DFT (r2SCAN) gives KC2Sb (P21/m) a D_calc of 3.01 g/cm³, an energy above the convex hull of competing phases of 47 meV/atom, a cohesive energy of the solid of 4.90 eV per atom and a N(EF) of 0.15 per eV per atom.